First-principles data

a-SiO2 surface at a coverage of 4.1 OH/nm², band of the bend of OH bonded to Si (the highest in wavenumber of 3 such; one mode per cell) at the reacting site after the step O-H* + O-MoOCl3* → (O)2MoOCl2* + HCl (earlier: MoOCl4 binds at O-H and loses Cl as HCl), 1.5 nm² per periodic cell by r2SCAN+rVV10 (remark: one small patch, and a learned potential made the glass; the product may have lower forms) -> share of the named motion in the band 67 %